rhombohedral BaCaSn2O6 (space group R32) | hybrid DFT (HSE06) | calculated band gap 3.34 eV
C4H12Br4FeAs (space group F-43m), +3% shear strain between [001] and [110] | rVV10 | calculated band gap 0.94 eV